Simulation summary

According to HSEsol, Ni₂SeTe₂ (010) [P1̄] (slab thickness = 10.6 Å) has a work function Φ of 5.20 eV.

According to TM, a neutral Mg vacancy in MgLa2YN [P4/mmm] (30-atom cell, from the pure elements) (remark: doubtful: it includes the strain energy of another functional's geometry) has a ΔEf of 2.07 eV.

According to PBEsol, a (311) film of AuAl2 (about 13 Å thick, with In for the outermost Al) has a D(E) averaged from about 0.2 eV below to about 0.2 eV above EF of 0.458 states/eV per atom.

At the PBEsol level, a neutral Mn interstitial in FrMnBr3 [P63/mmc] (30-atom cell, from the pure elements) (remark: not the ground state) shows a ΔEf of 3.31 eV.

At the HSE06 level, AlInHf₂ [P4/mmm] shows a volume per atom of 20.1 Å³/atom.

At the r2SCAN level, a F atom occupying an O lattice site (next to 3 Hf and 3 Zr) in Zr₉Hf₃O₄ [R32] (site fraction 1/8) shows a lattice parameter a of 5.646 Å, a c-axis lattice parameter of 31.09 Å, a doped-site bond distance d_avg, averaged over the 6 nearest neighbours of 2.343 Å and a relative change in volume per atom of 0.657 %.

According to r2SCAN, a P atom occupying a Zn lattice site in β-zinc molybdate (site fraction 1/4) has a net spin magnetization integrated over the cell of 3 μB and a largest atomic spin magnetic moment of 1.085 μB.

At the PBEsol level, Sn₂Cu₃Ni₆Sb (101̄0) [P3̄m1] (slab thickness = 3.6 Å) shows a work function Φ of 4.44 eV.